r2SCAN predicts that the recoil ejection of F from the surface of initially clean Ge(100)-p(2×2) (asymmetric dimers) with 4.7 HF/nm² added (primary knock-on atom F in the topmost position, 1 F–Ge bond to the slab, directed along the normal toward vacuum, 1.28 nm² cell, 0 K) (remark: this method missed its lab check on differences between elements' cohesive energies) has a rigid dissociation energy for loss of neutral F (no atoms relaxed) of 5.18 eV.
r2SCAN+rVV10 on r2SCAN geometries predicts that the recoil ejection of Mo from the surface of initially clean Mo(100) with 1.3 S atoms added per nm² (θ = 0° kick along the outward normal to Mo, anchored by 9 Mo-Mo and 1 Mo-S bonds, 1.42 Å below the highest atom, 0.79 nm² cell, 0 K) (remark: the same calculation in r2SCAN missed its lab check on differences between elements' cohesive energies; r2SCAN probably overstates the slab's magnetism) has a rigid dissociation energy for loss of neutral Mo (no atoms relaxed) of 6.99 eV.
PBEsol on r2SCAN geometries gives the recoil ejection of Br from the surface of reconstructed OH-terminated amorphous Al2O3 surface after OH-to-Br exchange at 0.9 nm⁻² (Br bonded to 1 surface Al atom and 0.55 Å lower than the highest atom, initial velocity along the outward normal, 1.11 nm² supercell, T = 0 K) (remark: not checked against measurements; a learned potential made the glass) a rigid dissociation energy for loss of neutral Br (no atoms relaxed) of 5.09 eV.
HSE06 on r2SCAN geometries gives the recoil ejection of HfF from the surface of hydroxylated monoclinic HfO2(001), with 7.6 bridging OH per nm², then modified (added HF: 5.7 per nm²) (kick along the outward normal to the group HfF as a whole, which has 5 Hf-O and 1 Hf-F bonds to the surface and whose Hf lies 1.93 Å below the highest atom, 1.06 nm² cell at 0 K) (remark: not checked against measurements) a frozen-geometry removal energy E_rem of neutral HfF of 20.82 eV.
r2SCAN gives the recoil ejection of CuH from the surface of initially clean Cu(111) with 4.6 H atoms added per nm² (kick along the outward normal to the entire CuH group with the ligands it shares with neighbours, 9 Cu–Cu, 1 Cu–H and 2 H–Cu surface bonds, Cu 0.91 Å beneath the top atom, cell area 0.66 nm², 0 K) (remark: this method missed its lab check on differences between elements' cohesive energies) a frozen-geometry removal energy E_rem of neutral CuH of 5.01 eV.
HSE06 on r2SCAN geometries predicts that the recoil ejection of InF from the surface of initially clean amorphous InGaZnO4 in which O is replaced by 2 F, 7.7 per square nanometre (kick along the outward normal to the group InF as a whole with ligands that it shared with its neighbours, which has 2 In-O, 3 In-F and 1 F-Zn bonds to the surface and whose In lies 1.78 Å below the highest atom, 1.16 nm² cell at 0 K) (remark: not checked against measurements; a learned potential made the glass) has a frozen-geometry removal energy E_rem of neutral InF of 9.15 eV.
PBEsol on r2SCAN geometries predicts that the recoil ejection of SiH3 from the surface of Si(110):H (one H per top Si atom) plus 6.4 nm⁻² of extra H (SiH3 with 1 Si-Si bond to the surface given a translational kick straight out along the normal, its Si starting 1.36 Å under the highest atom, in a 1.25 nm² cell at 0 K) (remark: the same calculation in r2SCAN missed its lab check on differences between elements' cohesive energies) has a frozen-geometry removal energy E_rem of neutral SiH3 of 3.30 eV.
HSE06 on r2SCAN geometries gives the recoil ejection of SiO from the surface of H-capped Si0.5Ge0.5(100)-(2×1) surface (one H per dimer atom) to which 0.8 O per nm² have been added (whole SiO group kicked away from the surface along its normal, ligands shared with neighbours included, 3 Si-Ge and 1 O-Si surface bonds, Si 2.83 Å below the topmost atom, 1.22 nm² slab cell at 0 K) (remark: not checked against measurements) a frozen-geometry removal energy E_rem of neutral SiO of 7.63 eV.